DFT results

HSE06 gives BaCeAuSe2S [Cmcm] a computed minimum direct energy gap of 2.36 eV. r²SCAN gives Zr2Mo2C3 [C2/m] an interband ε2 averaged over 800–2500 nm of 28. r²SCAN gives V3As2 [P4/m] a ρ × λ (worst axis) of 47.4 ×10⁻¹⁶ Ω m² and a degree of transport spin polarisation of 13 %. r2SCAN+rVV10 gives In3SnBr5 [P2_12_12_1] a conduction-band effective mass of 0.72 m_0. r²SCAN gives Mo2Cr3B4 [P21/c] a ρ × λ (worst axis) of 22.5 ×10⁻¹⁶ Ω m². r²SCAN gives Ba3Sc2MoO9 [P-3m1] a hydrostatic pressure coefficient of the energy gap of -5.6 meV/GPa, a computed dE_g/d ln V of 0.79 eV, a computed volume deformation potential of the minimum direct band gap of 1.36 eV and a modulus of hydrostatic compression of 142 GPa. r2SCAN+rVV10 gives PdBiSb [Pmn21] an imaginary dielectric function ε2 (interband only) at 3 eV of 13 and an imaginary dielectric function ε2 (interband only) at 5 eV of 4.6. r²SCAN predicts that HfGaSi [Cmcm] has a magnitude of CQ(Ga) of 13.2 MHz, a highest ν_NQR(Ga) of 6.74 MHz, an EFG Vzz (Si) of 4.29 ×10²¹ V/m² and a η of the EFG at Si of 0.56.